Computed values

the reaction N2O* → NO* + N* on Mo(110) precovered with 10.7 O per nm², 1.12 nm² cell by r2SCAN+rVV10//rev-vdW-DF2 (remark: the same calculation in rev-vdW-DF2 missed its lab check on clean surfaces' barriers; the layer rearranges into a higher form than its reference, and a lower one may exist; the layer has a lower arrangement that the search missed; the barrier may be far too high, as the path may not begin at the reactant's lowest pose; the barrier may be far too high, as the top wasn't joined to the reactant; no saddle, as the path falls straight to the products) -> energy of the proposed path's top above the separately adsorbed products 3.30 eV
the reaction SiH3CH3* → SiH2CH3* + H* on Si-terminated tetragonal MoSi2(112) precovered with 6.5 CH3 per nm², 1.24 nm² cell by r2SCAN+rVV10//rev-vdW-DF2 (remark: the same calculation in rev-vdW-DF2 missed its lab check on clean surfaces' barriers; the surface itself rearranges; an adsorbed state may be short-lived; the layer has a lower arrangement that the search missed; the barrier may be far too high, as the path may not begin at the reactant's lowest pose; counts from the reactant's rearranged layer; the top may be too high, as its layer is in a higher form than the reactant's; may include a further rebuilding of the surface; the barrier may be far too high, as the top wasn't joined to the reactant; no saddle, as the path falls straight to the products) -> energy of the proposed path's top above the separately adsorbed products 1.26 eV